| Compound | Space group | System | Functional | Remark | Result | expt. |
|---|---|---|---|---|---|---|
| LuTaS$_{4}$ | #15 | +1% uniaxial strain parallel to [001] | MS0 | - | computed direct gap E$_{g}$,dir 0.943 eV | - |
| Al$_{3}$BP$_{3}$Sb | #38 | - | r²SCAN | - | V/N 20.1 Å3/atom | - |
| Cu$_{2}$HgSiSe$_{2}$Te$_{2}$ | #5 | - | r²SCAN | - | V/N 25.2 Å3/atom | - |
| KLuO$_{2}$ | #194 | [1-100], [11-20] shear strain component = +2.25% | PBEsol | - | E$_{strained}$ − E$_{unstrained}$ 1.842 meV per atom; shear stress 1.752 GPa | - |
| wurtzite gallium(III) nitride | - | +3% (10-10) biaxial strain, out-of-plane dimension fixed | PET-MAD-S 1.6 (machine-learned potential) | - | E$_{strained}$ − E$_{unstrained}$ 27.53 meV per atom; direction-averaged in-plane stress σ$_{ip}$ (positive for tension) 12.09 GPa | - |
| chalcopyrite MgSiAs2 | I-42d | - | PET-OMAD-S (machine-learned potential) | without LO-TO splitting | highest Γ-point phonon frequency 385 cm⁻¹ | - |
| Al$_{3}$As$_{2}$Sb | #31 | - | r²SCAN | - | lowest ω$_{opt}$(Γ) (< 0 if imaginary) 59.73 cm⁻¹; orientation-averaged phonon thermal conductivity at 300 K 39.52 W m-1 K-1; average lattice thermal conductivity of the isotopically pure crystal at 300 K 40.16 W m-1 K-1 | - |
| Ta$_{4}$Mo$_{5}$ | #164 | - | PBEsol | - | resistivity ρ at 300 K 4.7 μΩ-cm | - |
| HfAuGa | #216 | - | LDA | - | formation enthalpy -0.57 eV/atom | - |
| ordered Sn$_{0.75}$Si$_{0.25}$O$_{2}$ | #71 | - | r²SCAN | - | electron effective mass 0.25 m_e | - |
| Zr3GeO8 | P-43m | - | AK13 | - | average high-frequency dielectric constant 4.864; n$_{∞}$ (orientational average) 2.205; n$_{e}$ − n$_{o}$ 0.000 | - |
| CaCo2SiSb | I4mm | -2.4% biaxial strain in the (001) plane | optB88-vdW | - | electronic DOS in a window of about ±0.2 eV centered on the Fermi energy 0.488 states/eV per atom | - |
| Al$_{5}$PAs$_{2}$Sb$_{2}$ | #44 | - | PET-OMat-S (machine-learned potential) | - | Debye temperature Θ$_{D}$ from the average sound velocity 351.7 K | - |
| InGa2BAs4 | R3m | -2.4% biaxial strain in the (0001) plane | PBEsol | - | V/N 20.9 Å3/atom | - |
| MoPdNi$_{2}$Ge$_{2}$ | #99 | - | r²SCAN | - | lattice parameter a 3.607 angstrom; unit cell dimension c 6.245 angstrom; mass density 9.503 g/cc; avg. NN distance r$_{NN}$ 2.424 angstrom | - |
| B$_{4}$NPAs$_{2}$ | #6 | - | r²SCAN | - | V/N 11.1 Å3/atom | - |
| CaLi | Pm-3m | - | HSE06 | - | V/N 32.4 Å3/atom | - |
| SrO$_{3}$ | #41 | - | BLYP | - | hole conductivity effective mass (directional harmonic mean) 2.131 m_e | - |
| Mg$_{3}$YZn$_{4}$ | #123 | - | r²SCAN | - | V/N 18.7 Å3/atom | - |
| ordered Mg$_{0.75}$Hg$_{0.25}$O | #156 | - | WC | - | computed direct gap E$_{g}$,dir 0.279 eV | - |
| SnCaN2 | I-42d | - | PBEsol | - | electron effective mass 0.24 m_e | - |
| CuNbGe | #139 | - | HSE06 | - | computed VBM–CBM gap 0.00 eV | - |
| BaIn$_{2}$PbO$_{6}$ | #148 | - | r²SCAN | doubtful | hole conductivity effective mass (directional harmonic mean) 2.138 m_e | - |
| stannite copper cadmium germanium sulfide | - | - | PBEsol | - | Debye temperature Θ$_{D}$ from the average sound velocity 311.6 K | - |
| B2 CoFe | #221 | biaxially strained by +2.4% in the (110) plane | r2SCAN+rVV10 | - | electronic DOS in a window of about ±0.2 eV centered on the Fermi energy 0.316 states/eV per atom; average band velocity magnitude at E$_{F}$ 6.880 10⁵ m/s; spin polarisation in the vicinity of the Fermi level -17.81 %; highest spin magnetic moment among all atomic sites 3.125 μ_B; E$_{strained}$ − E$_{unstrained}$ 16.21 meV per atom; direction-averaged in-plane stress σ$_{ip}$ (positive for tension) 9.238 GPa | unstrained CoFe (Pm-3m): ordered moment 2.9 μB (for Fe) |
| ordered AlAs$_{0.2}$Sb$_{0.8}$ | #119 | - | HSE06 | - | computed direct gap E$_{g}$,dir 1.586 eV | - |
| Y$_{2}$ZnGeO$_{6}$ | #148 | - | PBEsol | - | G$_{H}$ 47.97 GPa; Young's modulus (Voigt–Reuss–Hill average) 129.4 GPa; c$_{11}$ 272.3 GPa; c$_{12}$ 154.3 GPa; c$_{13}$ 65.86 GPa | - |
| In$_{4}$NAs$_{3}$ | #160 | biaxially strained by -0.8% in the (0001) plane | GFN1-xTB (tight binding) | - | V/N 24.4 Å3/atom | - |
| PbSe$_{2}$ (lead diselenide) | #140 | biaxially strained by +1.5% in the (001) plane | vdW-DF3-opt2 | - | lowest ω$_{opt}$(Γ) (< 0 if imaginary) -32.90 cm⁻¹ | - |
| LiAu$_{5}$Al | #123 | - | PBEsol | - | bulk modulus B 124 GPa | - |
| Cd$_{2}$Zn$_{2}$Se$_{3}$Te | #5 | - | PBE0 | - | computed direct gap E$_{g}$,dir 2.331 eV | - |
| PdAg | #70 | - | PBEsol | - | electronic DOS in a window of about ±0.4 eV centered on the Fermi energy 0.600 states/eV per atom | - |